Calculated properties

crystal	symmetry	case	functional	remark	energy of substitution [eV]
C2GeSi2Sn	P3m1	B substituting for C (next to 4 Si), site fraction 1/8	LAK	doubtful: it includes the strain energy of another functional's geometry	-0.85
ordered In0.25Ga0.75Se	P3m1	Sn substituting for In, site fraction 1/4	DFT-LDA	doubtful: it includes the strain energy of another functional's geometry	1.20
AlGa5P6	C222	C substituting for P (next to 4 Ga), site fraction 1/12	WC	doubtful: it includes the strain energy of another functional's geometry	2.90
PtS2Se2Sn	P3m1	P substituting for Se (site 1 of 2), site fraction 1/8	RPBE	doubtful: it includes the strain energy of another functional's geometry	1.38
ordered Mg0.5Zn0.5O	P4/mmm	N substituting for O (next to 4 Mg and 2 Zn), site fraction 1/16	r2SCAN meta-GGA	doubtful	5.41
2H-SiC	P63mc	B substituting for C, under +1.5% of biaxial strain in the (0001) plane, 1 in 18	PW91	doubtful: it includes the strain energy of another functional's geometry	2.12
3R-CuO2Y	-	Pb substituting for Cu, site fraction 1/7	DFT (PBE)	doubtful: it includes the strain energy of another functional's geometry	1.22
MoSeTe	P-3m1	P substituting for Se, site fraction 1/8	rev-vdW-DF2	-	0.98
ordered Mg0.4Zn0.6O	C2/m	Cl substituting for O (site 1 of 3), site fraction 1/15	DFT (PBE)	-	4.17
C4VZr3	Pm-3m	Mo substituting for vanadium, site fraction 1/4	optB88-vdW	doubtful: it includes the strain energy of another functional's geometry	0.22
BW2	I4/mcm	Ti substituting for W, biaxial ε_∥ = -2% on (001), doping level 1/16	DFT (PBE)	-	-1.11
AlMgO4Sc	R3m	Sn substituting for Al, 1 in every 4, with +0.5% equibiaxial strain parallel to (0001) in the ordered crystal's frame	PET-OMat-S (machine-learned potential)	-	5.40
Ca2Ge	I4/mmm	K substituting for Ca, biaxial ε_∥ = +1.5% on (001), doping level 1/16	SevenNet-l3i5 (machine-learned potential)	-	1.25
AlGa3N3P	P3m1	Cd substituting for Ga (site 3 of 3), site fraction 1/12	DFT-LDA	doubtful: it includes the strain energy of another functional's geometry	1.24
layered hexagonal AlN	P63/mmc	Ge substituting for Al, 1 in 16	DFT (PBE)	doubtful: it includes the strain energy of another functional's geometry	4.91
Ag2Y	I4/mmm	La substituting for Y, site fraction 1/9	DFT-LDA	-	0.65